First-principles data

Calculations on As1 Ga3 N1 Sb1 (P3m1) with HSE03 yield a calculated electronic band gap of 0.00 eV.
Calculations on L12 PtCu3 with DFT-r2SCAN yield a bulk modulus of 191 GPa.
With PET-OMat-S (machine-learned potential), we obtain for Ge2 Si6 Ta1 Ti2 Zr1 (C2) a modulus of rigidity (Hill average) of 97.18 GPa, an E_Hill of 235.1 GPa, a Poisson's ratio (Hill) of 0.209, an isotropic aggregate V_P of 6.575 km s⁻¹, a polycrystalline transverse sound velocity of 3.986 km s⁻¹ and a Debye temperature Θ_D from the average sound velocity of 526.9 K.
With DFT-PBE, we obtain for Al2 As2 Co1 Fe1 (R-3m) a DOS near E_F (about ±0.2 eV) of 0.667 states/eV per atom, a spin polarization near E_F of -30.14 % and a largest single-site spin moment (m_max) of 0.374 Bohr magnetons.
With HSE06@PBE, we obtain for Ge1 O8 Si2 Zr1 (Pm) a calculated minimum direct band gap of 3.467 eV.
With DFT (LDA), we obtain for Ga1 O6 Sc3 (R3) (at p = 4 GPa) a ΔV/V of -1.866 %.
With MEAM (force field), we obtain for Fe1 Mn2 Ni9 (P4/mmm) a lowest zone-center optical phonon frequency (negative if imaginary) of 101.0 cm-1.
With PBE0@PBE, we obtain for a 2D sheet of ordered InSe0.5S0.5 (uniaxially strained in-plane by +2%, normal to a shortest lattice vector) a calculated minimum direct band gap of 3.201 eV.